MgAg2, (001)-oriented film, t_film ≈ 10 Å, surface ∥ parent {0001}_hex / PBEsol / electronic density of states near the Fermi level (within about 0.2 eV): 0.313 states/eV per atom
tungsten (Im-3m), (110) facet, 9.0 Å thick film / PBE / electronic density of states near the Fermi level (within about 0.2 eV): 0.728 states/eV per atom
HfZrN2 (P4/mmm), (110) facet, 4.5 Å thick film / PBE / electronic density of states near the Fermi level (within about 0.2 eV): 0.497 states/eV per atom
AuAg3, (0001)-oriented film, slab thickness of about 10 Å / LDA (remark: doubtful) / electronic density of states near the Fermi level (within about 0.2 eV): 0.162 states/eV per atom
Y2Al3As2 (C2/m) / PBEsol / electronic density of states near the Fermi level (within about 0.2 eV): 0.335 states/eV per atom
TiHf2NbC4 (C2/m), (010) facet, 7.9 Å thick film / PBEsol / electronic density of states near the Fermi level (within about 0.2 eV): 0.327 states/eV per atom
TiSSe (P6_3mc) / r2SCAN+rVV10 / electronic density of states near the Fermi level (within about 0.2 eV): 0.193 states/eV per atom
RuNi (P4/mmm), (110) facet, 5.5 Å thick film / PW91 / electronic density of states near the Fermi level (within about 0.2 eV): 1.671 states/eV per atom
YbSi, (001)-oriented film, slab thickness of about 8 Å / PBEsol (remark: doubtful) / electronic density of states near the Fermi level (within about 0.2 eV): 0.512 states/eV per atom
Cu3Sn, (0001)-oriented film, thickness ≈ 9 Å, Au substituted for the outermost Sn / PBEsol (remark: doubtful) / electronic density of states near the Fermi level (within about 0.2 eV): 0.275 states/eV per atom
vulcanite (copper(II) telluride), isolated sheet, 3-layer / PW91 / electronic density of states near the Fermi level (within about 0.2 eV): 0.349 states/eV per atom
hcp magnesium metal (P6_3/mmc), (10-10) facet, 11.0 Å thick film / PBE+D3(BJ) / electronic density of states near the Fermi level (within about 0.2 eV): 0.402 states/eV per atom
Au2InGa2 (P6_3/mmc) / PBEsol / electronic density of states near the Fermi level (within about 0.2 eV): 0.341 states/eV per atom
NaAlGe (P4/nmm), (100) facet, 10.5 Å thick film / SCAN / electronic density of states near the Fermi level (within about 0.2 eV): 0.174 states/eV per atom
PtNiGeSi (P2_1), (100) facet, 4.9 Å thick film / PBEsol / electronic density of states near the Fermi level (within about 0.2 eV): 0.356 states/eV per atom
GdYN2 (P4/mmm), (110) facet, 9.8 Å thick film / PBEsol / electronic density of states near the Fermi level (within about 0.2 eV): 0.015 states/eV per atom / largest local spin magnetic moment μ_spin: 6.784 Bohr magnetons
L10 PdAu / PBE+SOC (remark: doubtful) / electronic density of states near the Fermi level (within about 0.2 eV): 0.638 states/eV per atom
cobalt monoboride (Pnma), (001) facet, 7.8 Å thick film / LDA / electronic density of states near the Fermi level (within about 0.2 eV): 0.810 states/eV per atom
PdNiGe2 (Pmc2_1), (010) facet, 18.0 Å thick film / r²SCAN / electronic density of states near the Fermi level (within about 0.2 eV): 0.393 states/eV per atom
zirconium monocarbide, (001)-oriented film, thickness ≈ 9 Å, Mo substituted for the outermost Zr / revPBE / electronic density of states near the Fermi level (within about 0.2 eV): 0.547 states/eV per atom
CoAl2 (P-3m1), (11-20) facet, 5.5 Å thick film / PBEsol / electronic density of states near the Fermi level (within about 0.2 eV): 0.892 states/eV per atom / spin polarization around the Fermi energy: -31.20 % / largest local spin magnetic moment μ_spin: 1.088 Bohr magnetons
vanadium diselenide (P-3m1), isolated sheet, 1 layer thick / vdW-DF-cx / electronic density of states near the Fermi level (within about 0.2 eV): 0.580 states/eV per atom / spin polarization around the Fermi energy: -12.51 % / largest local spin magnetic moment μ_spin: 0.548 Bohr magnetons
TaRu3 (Pm-3m), (111) surface, 4.5 Å film / r²SCAN / electronic density of states near the Fermi level (within about 0.2 eV): 1.095 states/eV per atom
TiWSi4 (F222), (110) facet, 8.2 Å thick film / PW91 / electronic density of states near the Fermi level (within about 0.2 eV): 0.523 states/eV per atom